Crystal & Space group & Functional & Result \\
\hline
ordered Ba0.75Sr0.25Te & Pm-3m & GGA-PBEsol & Hill-averaged shear modulus GH 18.52 GPa; Young's modulus (Voigt–Reuss–Hill average) 46.78 GPa; highest Gamma-point phonon wavenumber of the calculated cell 111.6 cm^-1; enthalpy of mixing ΔH_mix from the Fm-3m end members BaTe and SrTe 14.51 meV atom⁻¹; ν_VRH 0.263; longitudinal wave speed cL in a polycrystal 3.338 km/s \\
scheelite-type barium molybdate(VI) & - & PET-OMAD-S (machine-learned potential) & Hill-averaged shear modulus GH 23.93 GPa; Young's modulus (Voigt–Reuss–Hill average) 63.34 GPa; second-order elastic constant C11 91.92 GPa; second-order elastic constant C12 53.74 GPa; second-order elastic constant C13 42.78 GPa; second-order elastic constant C33 79.53 GPa \\
TaYSe4 & P2/c & GGA-PBEsol & Hill-averaged shear modulus GH 19.32 GPa; Young's modulus (Voigt–Reuss–Hill average) 52.91 GPa; ν_VRH 0.369; longitudinal wave speed cL in a polycrystal 3.732 km/s; transverse sound velocity vt of the polycrystalline aggregate 1.700 km/s \\
GaBP2 & P-4m2 & PET-OMat-S (machine-learned potential) & Hill-averaged shear modulus GH 75.67 GPa; Young's modulus (Voigt–Reuss–Hill average) 184.7 GPa; second-order elastic constant C11 214.1 GPa; second-order elastic constant C12 39.75 GPa; second-order elastic constant C13 69.39 GPa; second-order elastic constant C33 207.9 GPa \\